Computed values

At the r²SCAN level, a Zn atom (with a share of the trapped electrons; neighbours O at 2.01, 2.05 and 2.14 Å; nearest metal Ga at 2.42 Å; 3.24 Å from the defect) at interstitial H (charge -1; as a hydroxyl; nearest metals Zn at 2.4 Å, Zn at 2.6 Å, In at 2.8 Å, Zn at 3.2 Å and In at 3.3 Å) in amorphous InGaZnO4 of low density (5.53 g/cm³) (remark: such values missed their lab check; a learned potential made the glass; metals trap two of the electrons, and in HSE06 such forms are almost never as stable as charge +1; the sign means little, as η is near 1) shows a ⁶⁷Zn quadrupolar coupling constant C_Q of -26.7 MHz and a quadrupolar asymmetry of 0.92.